First-principles data

With PET-MAD-S 1.6 (machine-learned potential), we obtain for Cs2LiGaH4F2 (space group C2/m) (+2% uniaxial strain along [001]) a volume of 17.0 Å3/atom.

With vdW-DF-cx, we obtain for MgLu (space group Pm-3m) an electronic DOS in a window of about ±0.2 eV centered on the Fermi energy of 1.137 states/eV per atom and a mean carrier speed at the Fermi energy of 3.726 10⁵ m/s.

With DFT-PBE, we obtain for Y2NiSiS6 (space group No. 123) an electronic DOS in a window of about ±0.2 eV centered on the Fermi energy of 0.368 states/eV per atom.

With PBE+U, we obtain for titanium orthosilicate (TiSiO4) (space group No. 65) an effective mass of electrons of 0.92 m0.

With DFT (LDA), we obtain for ordered AlP0.5As0.5 (space group No. 166) a heat of formation of -0.32 eV/atom.

With DFT-PBEsol, we obtain for IrRhCu6 (space group P-6m2) (+0.8% biaxial strain in the (0001) plane) a volume of 12.2 Å3/atom.

Calculations on Cr4CN3 (space group No. 47) with DFT-PBEsol yield an electronic DOS in a window of about ±0.2 eV centered on the Fermi energy of 0.799 states/eV per atom and a spin polarization near EF of 35.63 %.

With PW91, we obtain for ordered W0.375Mo0.625N (space group No. 12) (remark: doubtful: the cells may differ in a second way, such as a distortion that only some of them made, so their differences needn't come from the stated change) an electronic DOS in a window of about ±0.4 eV centered on the Fermi energy of 0.445 states/eV per atom.

With DFT-PBE, we obtain for LuS (space group P63/mmc) a calculated band gap Eg of 0.00 eV.

Calculations on ordered Al0.75In0.25N (space group No. 221) (external pressure of 9 GPa) with PBEsol+D3(BJ) (remark: doubtful) yield a hole effective mass mh* harmonically averaged over directions of 0.388 m0.

With WC, we obtain for Ta5WC6 (space group Cmmm) an electronic DOS in a window of about ±0.4 eV centered on the Fermi energy of 0.338 states/eV per atom.

Calculations on lacunar spinel Mo4AlS8 (space group No. 216) ((001) plane strained biaxially by +1.5%, remaining dimensions unchanged) with DFT (LDA) (remark: doubtful: the average over energy may be far from the value at the Fermi level itself, and can even change the other way) yield an electronic DOS in a window of about ±0.4 eV centered on the Fermi energy of 0.374 states/eV per atom.